Computed values

1. oxygen vacancy in amorphous In–Ga–Zn–O (In:Ga:Zn = 2:1:2): HSE06 (relaxed in HSE06) + transition-state theory with r2SCAN prefactors (remark: a learned potential made the glass; not checked against measurements) standard deviation over samples of the activation energy of the defect's diffusivity (charge +2, 100 to 400 °C) 0.14 eV
2. Y_Hf + V_O complex at the (010)-plane 180° domain wall in Pca2₁ orthorhombic HfO2, with the tetragonal pattern reversed and the polar layers in register, which is locally Pbca, charge +1, defect at (0, 0, 0) and (0.25, -0.25, -0.25) of the non-polar parent's cell, 3-fold O site, one defect per 53 Å² of wall, wall moving with oxygen staying in its cation tetrahedron: LDA on r2SCAN+rVV10 geometries (remark: not checked against measurements; uncorrected for its images' field, which can attract the wall) barrier for the wall to step through the defect (easier direction) 0.428 eV, barrier for the wall to step through the defect (harder direction) 0.677 eV, highest overall climb for the wall to pass the defect (easier direction) 2.088 eV, highest overall climb for the wall to pass the defect (harder direction) 2.184 eV
3. gas-phase dissociative electron attachment e⁻ + W(C2Me2)(CO)4 → W(CO)4⁻ + MeC≡CMe, C2Me2: 2-butyne: B2GP-PLYP-D3(BJ)//ωB97X-D3(BJ) (remark: not checked against measurements) thermochemical threshold energy at 0 K 0.54 eV
4. a-SiO2 (4.1 OH/nm²), reaction [C4H9O3P]H* + HfCl4 → [C4H9O3P]HfCl3* + HCl at a full inhibitor layer of butylphosphonic acid (bound by BuPO3H2 + OH* → PC4H10O3* + H2O; 3.4 per nm²), 1.45 nm² supercell: ωB97M-V//r2SCAN+rVV10 (remark: not checked against measurements; a chelated product may be lower; one patch of a glass that a learned potential made; the slab has a lower form) reaction energy (from the separated reactants to the adsorbed products) -1.50 eV
5. gas-phase reaction HfCl4(SMe2) → HfCl4 + Me2S: CCSD(T)//PBE0-D3(BJ) (remark: not checked against measurements) bond dissociation enthalpy at 298 K 73.5 kJ/mol
6. amorphous In-Ga-Zn oxide (In:Ga:Zn = 1:2:1), O atom (bonded to 2 In and 2 Zn; 3.28 Å from the defect) at an O vacancy holding one H (charge +1; as H on metal; the missing O was bonded to 1 In, 2 Ga and 1 Zn; nearest metals Zn at 1.9 Å, In at 2.0 Å, Ga at 2.4 Å, Ga at 2.9 Å and Ga at 3.2 Å): DFT-r2SCAN (remark: such values missed their lab check; a learned potential made the glass; includes a lasting rearrangement of the glass) quadrupole coupling C_Q of ¹⁷O -2.44 MHz, field-gradient asymmetry η 0.59
7. N interstitial at the coincidence-site interface between Si-terminated CoSi2(111) and Ta-terminated WC-type TaN(0001), A = 0.86 nm² per solute, coincidence lattice of 7:12 surface meshes, azimuthal rotation 10.9°, TaN strained by -2.2% and -2.2%: DFT-r2SCAN (remark: this method missed its lab check; an idealized interface, with no sites tried inside the TaN; the conductor would break within itself first) Rice-Wang change in the work of separation per solute atom (negative if embrittling) (solute on the TaN fracture surface) -1.78 eV, change in the work of separation per area (solute on the TaN fracture surface) -0.33 J/m²
8. wurtzite-structure AlN containing 8.33 at.% zinc and 8.33 at.% silicon relative to total cations, (0001) film, εxx = εyy = 0%, single SQS cell (Al40Zn4Si4N48): r2SCAN+rVV10 mean Born effective charge of N (perpendicular to c) -2.53 e, mean Born effective charge of N (along c) -2.69 e
9. gas-phase ion-pair formation e⁻ + SiH(OMe) → SiH⁻ + OCH3⁺ (rearranged) + e⁻: r2SCAN-D4//ωB97X-D3(BJ) (remark: not checked against measurements) thermochemical threshold energy at 0 K 10.38 eV
10. 4H-SiC (P63mc), P on Si's site next to a vacancy of Si, 4H polytype, charge -1, spin 1, on the hexagonal site of Si and the quasi-cubic site of Si, about Cs symmetry, nucleus: C with 4 Si at 1.88 to 1.91 Å, 2.95 Å from the atom with the most spin, mean of 2 alike: r2SCAN on HSE06 geometries (remark: in a test radical the isotropic part was over 25% off the all-electron value) isotropic ¹³C hyperfine coupling a 8.51 MHz, axial ¹³C hyperfine coupling b (A∥ = a + 2b) 2.81 MHz
11. SiMe3(NEt2) adsorbed on bare Mo(110), adsorbed as the whole molecule, 0.89 per square nanometre: rev-vdW-DF2 shortest bond from adsorbate H to surface Mo 2.15 Å
12. amorphous In-Ga oxide (In:Ga = 1:1), O atom (bonded to 3 In and 1 Ga at 1.88 to 2.40 Å), defect-free, quenched sample 2: r2SCAN with semicore states (remark: such values missed their lab check; a learned potential made the glass) quadrupole coupling C_Q of ¹⁷O -2.16 MHz
13. H2* dissociation to 2 H* on CH2CHCH2/Rh(111) at a coverage of 3.0 CH2CHCH2/nm², surface cell area 1.01 nm²: rev-vdW-DF2 H-H distance in the transition state (breaking bond) 0.99 Å, magnitude of the transition state's imaginary frequency (rigid slab) 177 cm-1, net Bader charge on the adsorbate in the transition state -0.01 e, zero-point correction to the forward barrier -0.03 eV
14. cubic Cu (Fm-3m, cubic), Ta_Cu-H_i pair, supercell with 108 lattice sites: PBEsol on rescaled r2SCAN geometries (remark: not checked against measurements; only an order of magnitude, with no vibrational entropy) log10 of the equilibrium pairing constant (the pairs' concentration over the product of the lone atoms', all per host atom, in dilute solution at 100 °C) 1.8, log10 of the equilibrium pairing constant (the pairs' concentration over the product of the lone atoms', all per host atom, in dilute solution at 400 °C) 1.7
15. O3 adsorbed on Ru(0001) precovered with 0.6 cymene per nm², 1.59 nm² cell, cymene: p-cymene: r2SCAN+rVV10//rev-vdW-DF2 (remark: the same calculation in rev-vdW-DF2 missed its lab check on clean surfaces; includes a transfer of charge that depends on the cell, and is probably overstated; an adsorbed state may be short-lived; only a state on top of the layer, and a chemisorbed one may have been missed; it may split as it lands) adsorption energy (negative if bound) -0.80 eV
16. amorphous InGaZnO4 quenched at 270 K/ps, Zn atom (bonded to 4 O; 2.42 Å from the defect) (the higher in coupling of 2 such) at an O vacancy holding two H (charge +2; as one H on metal and a hydroxyl; the missing O was bonded to 2 Ga and 1 Zn; nearest metals Ga at 1.8 Å, Zn at 1.9 Å, Ga at 2.4 Å, In at 2.8 Å and Zn at 3.6 Å): DFT-r2SCAN (remark: such values missed their lab check; a learned potential made the glass; includes a lasting rearrangement of the glass) quadrupole coupling C_Q of ⁶⁷Zn 28.4 MHz, field-gradient asymmetry η 0.59
17. hydroxyl-covered (0001) face of alpha-Al2O3 bearing 15.3 bridged OH groups per square nanometre, Al atom (in C3H8AlO2; bonded to 2 O, and to 3 O of the surface) of the adsorbed product of the step O-AlMe(OiPr)* + H2O → O-Al(OH)(OiPr)* + CH4 (earlier: AlMe2(OiPr) monomer binds at O-H and loses Me as CH4), coverage = 0.73/nm2: HSE06 ΔSCF on r2SCAN+rVV10 geometries (remark: not checked against measurements; the product may have lower forms) core-level Al 2p3/2 binding-energy shift (relative to Al bonded to O and 2 C in gaseous AlMe2(OiPr)) -1.75 eV
18. non-crystalline In-Ga oxide of metal composition In:Ga = 2:1, O atom (bonded to 3 In and 1 Ga; 2.61 Å from the defect) at interstitial H (charge -1; as H on metal; nearest metals In at 1.9 Å, In at 1.9 Å, Ga at 2.5 Å, Ga at 2.6 Å and In at 3.2 Å): HSE06 on r2SCAN geometries (remark: such values missed their lab check; a learned potential made the glass; usually not the lowest form at this charge; includes a lasting rearrangement of the glass) quadrupole coupling C_Q of ¹⁷O -2.83 MHz
19. SiF4 adsorbed on Si(100)-(2×1), with one OH and one H on each dimer, and every OH on the same side of the row, coverage 0.85 per nm², intact: r2SCAN+rVV10 deformation energy of the surface 0.03 eV, deformation energy of the adsorbate 0.06 eV, interaction energy of the deformed adsorbate and surface -0.52 eV, nonlocal dispersion term of the adsorption energy -0.21 eV, zero-point energy change on adsorption 0.02 eV, highest harmonic wavenumber of the adsorbate 1027 cm-1
20. the Σ19 (532)[-111] symmetric tilt grain boundary in L12 Al3Sc: LAK + Landauer transport (remark: the same calculation in r2SCAN missed its lab check on pure metals' clean boundaries) specific resistance 2.50 fΩ m², mean electron reflection probability 58.5 %, Landauer conductance per area 0.2338 ×10¹⁵ S/m²
21. cubic IrAl (Pm-3m, cubic), free-standing [100] NW (diameter 0.48 nm), longitudinal transport at 300 K, one 4-atom Al2Ir2 unit per period: PBEsol on rescaled r2SCAN geometries (remark: not checked against measurements) ballistic conductance 2.28 G₀, ballistic conductance per cross-sectional area 0.988 ×10¹⁵ S/m², ratio to the bulk's ballistic conductance per area 2.88, ratio to the bulk's conductivity (at the same constant relaxation time) 2.95, share of the ballistic conductance in the majority spin channel 44 %
22. gaseous SeI, name: selenium monoiodide: ωB97X-D3(BJ) Se-I distance 2.425 Å
23. the reaction SiClI3* → SiClI2* + I* on Si-terminated NbSi2(10-12): harmonic transition-state theory on RPBE//rev-vdW-DF2 (remark: the surface itself rearranges) log10 of the backward rate constant in s⁻¹ (300 °C, per site at unit coverages) -0.7, log10 of the reaction probability per collision from the gas (300 °C) -9.4
24. the reaction 6 Pt(CH3)2(cod)(g) + 5 SiHCl3(g) → Pt6Si5(s) + 6 CH2CHCCH(g) + 12 C2H2(g) + 7 H2(g) + 12 CH3(g) + 15 HCl(g), cod: 1,5-cyclooctadiene: rev-vdW-DF2 (remark: this method missed its lab check, putting depositions too far uphill) electronic reaction energy 69.30 eV, reaction free energy with each gas at 1 bar (200 °C) 32.04 eV, reaction free energy with each gas at 1 bar (300 °C) 25.46 eV, reaction free energy with each gas at 1 bar (400 °C) 18.86 eV
25. Cl-for-Se substitution in a freestanding monolayer of InSe: r2SCAN+rVV10 (remark: depends on the cell's size; not checked against measurements) formation energy when neutral (from Cl2 gas and solid Se) 0.53 eV
26. cubic RuAl (Pm-3m, cubic), freestanding 3.01 nm (111) film, 35 atomic layers thick, Al-terminated top and bottom, current in the [10-1] direction at 300 K: RPBE on rescaled r2SCAN geometries (remark: not checked against measurements) ballistic conductance per width 34.0 G₀/nm, ballistic conductance per cross-sectional area 0.863 ×10¹⁵ S/m², ratio to the bulk's ballistic conductance per area 0.650, ratio to the bulk's conductivity (at the same constant relaxation time) 0.418
27. hexagonal WNiP2 (P63/mmc, hexagonal), geometry optimized at the r²SCAN level: LAK + Boltzmann transport with a constant mean free path (remark: the same calculation in r2SCAN missed its lab check) ordinary weak-field Hall coefficient at 295 K (negative if electron-like) (field along a) 1.08 ×10⁻¹⁰ m³/C, ordinary weak-field Hall coefficient at 295 K (negative if electron-like) (field along c) -12.6 ×10⁻¹⁰ m³/C, ordinary weak-field Hall coefficient at 295 K (negative if electron-like) (averaged over directions) -3.48 ×10⁻¹⁰ m³/C
28. extra Ru atom in amorphous SiO2 with one OH group per six Si, charge state +1, averaged over cells: PBEsol on r2SCAN geometries (remark: not checked against measurements; the glass is a bond-switching model; an electronic state is unsure) barrier to migrate 10 Å from its lowest site 1.59 eV
29. amorphous phase of In-Ga-Zn-O with 5:1:3 cation stoichiometry, In atom (bonded to 6 O at 2.10 to 2.29 Å), quenched structure 3, no defects: r2SCAN with semicore states (remark: such values missed their lab check, which had only other elements; a learned potential made the glass) quadrupole coupling C_Q of ¹¹⁵In 244 MHz
30. GaAs (F-43m) with a substitutional zinc concentration of 1.4×10²¹ cm⁻³ (6.25% of the gallium sublattice), without spin-orbit coupling, periodic arrangement of neutral dopant atoms, undoped bulk r2SCAN cell dimensions: HSE06 on r2SCAN geometries (remark: not checked against measurements) Fermi level below the valence band edge 0.339 eV, Fermi level below the conduction band edge 1.620 eV
31. Gd in place of Ga at the 180° domain wall on (10-10) in wurtzite GaN, the zigzag inversion boundary IDB*, charge 0, one defect per 99 Å² of wall: r2SCAN+rVV10 shortest bond of Gd (at its best place at the wall) 2.19 Å, Bader charge of Gd (at its best place at the wall) 1.90 e, shortest bond of Gd (in its preferred domain) 2.20 Å, Bader charge of Gd (in its preferred domain) 1.89 e
32. an adlayer of atomic H on Si-terminated C49-TiSi2(021) (axes a < c < b), 1.36 nm² cell: rev-vdW-DF2 (remark: not checked against measurements; lies above a mixture of thinner and denser layers in rev-vdW-DF2) mean formation energy per adsorbate (7.4 per nm², against H2(g)) -0.24 eV